CdZnCl$_2$Br$_2$ in Cm, two-dimensional (2D) nanosheet, 1 layer by r2SCAN+D3(BJ) -> cleaving energy 0.20 J/m^2
LaScTe$_3$ in P3m1, two-dimensional (2D) nanosheet, 2 layers by hybrid DFT (HSE06) (remark: doubtful) -> EA 3.83 eV
Hf$_2$Sn$_2$S$_3$Te$_4$Se in Pm by SevenNet-0 (machine-learned potential) (remark: doubtful: it includes the strain energy of another functional's geometry) -> ΔE$_f$ -0.73 eV/atom
In$_3$NPAs in P3m1, neutral phosphorus-site vacancy, 24-atom cell, from the pure elements by LAK (remark: doubtful: it includes the strain energy of another functional's geometry) -> ΔE$_f$ 1.97 eV
CaF2 in Pnma, (001) surface, 3.5 Å film by DFT-LDA -> EA 2.00 eV
Ti$_2$AlC MAX phase, neutral titanium-site vacancy, 32-atom cell, from the pure elements by PET-MAD-S 1.6 (machine-learned potential) -> ΔE$_f$ 5.10 eV
BaSr2Zr2SnO9 in Cmmm by MACE-MPA-0 (machine-learned potential) -> highest phonon frequency at q = 0 for the cell used in the calculation 765.9 cm^-1
TiTaSi$_4$ in F222, neutral tantalum-site vacancy, 36-atom cell by DFT (PBE) -> average outward displacement of the defect's nearest neighbors -0.076 Å, greatest distance moved by any host atom 0.202 Å
Hf$_2$Pd in I4/mmm by DFT (PBEsol) -> cell length a 3.259 Å, lattice parameter c 10.63 Å, density 13.63 g/cm³, mean nearest-neighbor separation 2.851 Å, separation of the closest pair of atoms 2.851 Å [measured: a = 3.251, c = 11.061 Å (C11b)]
Ru$_3$Pt in Imm2, (100) surface plane, 4.1 Å film by DFT (PBE) -> E$_{vac}$ − E$_F$ 4.64 eV
Li$_2$AgIn in F-43m, (110) surface plane, 4.6 Å film by DFT (r2SCAN) -> electronic density of states near the Fermi level (within about 0.2 eV) 0.442 states/eV per atom
Cd$_3$ZnS$_2$Te$_2$ in Cmm2, copper-on-zinc substitution, 1 in 4 by DFT (PBEsol) -> substitution energy 1.31 eV